Computed values

crystal; system; theory; remark; impurity segregation energy with respect to the substitutional position in bulk Ru (negative = attractive) [eV]
Zr at the Σ7 (0001) twist grain boundary in hcp Ru; substituting for Ru 1.1 Å from the boundary plane, one solute atom per 1.33 nm²; r2SCAN; this method missed its lab check; -0.51